Computed values

Q: What does HSE06 ΔSCF on r2SCAN+rVV10 geometries give for a surface Y atom (bonded to 5 O, and to Cl of the adsorbate; 1.2 Å below the adsorbate-free surface's top heavy atom) beside reacted MoO2Cl2 (split into ClMoO2 (on O and Y) and Cl (on Y)) on hydroxylated bixbyite Y2O3(111), with 3.1 bridging OH per nm² (coverage 0.52 per nm²) (remark: its lab check passed, but had no case like this; its calibration, in a metal, may not carry over; other products may be lower; less sure for a transition metal in a compound)?
A: The BE(Y 3d5/2) relative to E_vac of the surface prior to adsorption (single-line experimental calibration) is 160.18 eV.